DFT (PBEsol) run on tetragonal Mg₃BN₃ (space group P4/mmm, #123), Be_Mg center (4-fold site), 1 out of 12 finished: calculated largest E_g near the Fermi energy = 0.290 eV, calculated occupied-unoccupied gap = 0.290 eV
HSE06 hybrid DFT run on CuCrO2 (space group C2/m), neutral Cu-on-Cr antisite, 32-atom cell (remark: doubtful) finished: calculated largest E_g near the Fermi energy = 2.084 eV, calculated occupied-unoccupied gap = 0.000 eV, net μ_spin per cell = 3 Bohr magnetons, largest on-site spin moment = 2.838 Bohr magnetons [observed: undoped CuCrO2 (R-3m): band gap = 3.2 eV]
HSE06 hybrid DFT run on trigonal Al₃NP₂ (space group P3m1, #156), neutral P_Al center (site 2 of 6), cell size N_atoms = 36 finished: calculated largest E_g near the Fermi energy = 0.891 eV, calculated occupied-unoccupied gap = 0.891 eV
TM run on orthorhombic KP (potassium phosphide) (space group P2₁2₁2₁, #19), Si_P center (6-fold site), 1 out of 16 (remark: doubtful) finished: calculated largest E_g near the Fermi energy = 0.694 eV
HSE06 hybrid DFT run on hexagonal In₃P₂As (space group P6₃mc, #186), neutral P_As center, cell size N_atoms = 36 finished: calculated largest E_g near the Fermi energy = 1.035 eV, calculated occupied-unoccupied gap = 1.035 eV
r2SCAN+D4 run on orthorhombic GaAl₅PAs₅ (space group Pmm2, #25), neutral V_As center (site 4 of 5), cell size N_atoms = 24 finished: calculated largest E_g near the Fermi energy = 0.769 eV, calculated occupied-unoccupied gap = 0.000 eV
LDA (VWN) run on monoclinic InGaAlP₃ (indium gallium aluminum phosphide) (space group Pm, #6) finished: calculated largest E_g near the Fermi energy = 1.284 eV, calculated occupied-unoccupied gap = 1.284 eV
LC-ωPBE run on monoclinic BaRuO₄F (space group C2/m, #12) (remark: doubtful) finished: calculated largest E_g near the Fermi energy = 7.102 eV, calculated occupied-unoccupied gap = 7.102 eV
DD-r2SCANH run on triclinic AlSeO₄F (space group P1̄, #2), neutral Oᵢ center, cell size N_atoms = 28 finished: calculated largest E_g near the Fermi energy = 7.636 eV, calculated occupied-unoccupied gap = 7.636 eV
AM05 run on triclinic CuZn₂WO₆ (copper zinc tungsten oxide) (space group P1, #1), neutral V_O center (site 5 of 6), cell size N_atoms = 30 finished: calculated largest E_g near the Fermi energy = 0.943 eV, calculated occupied-unoccupied gap = 0.000 eV
DD-RSH-CAM run on CsTaP2O8 (space group C2/m) finished: calculated largest E_g near the Fermi energy = 7.679 eV, calculated occupied-unoccupied gap = 7.679 eV
HSE06 hybrid DFT run on rhombohedral ScAgSe₂ (scandium silver selenide) (space group R3m, #160), As_Se center (6-fold site), 1 out of 14 (remark: doubtful: the run may have ended in a false, metastable or unconverged electronic or spin state) finished: calculated largest E_g near the Fermi energy = 1.498 eV, calculated occupied-unoccupied gap = 0.000 eV